First-principles data

DFT (r2SCAN) predicts that DyAl (space group #57) has a resistivity ρ at 300 K of 72.0 μΩ cm.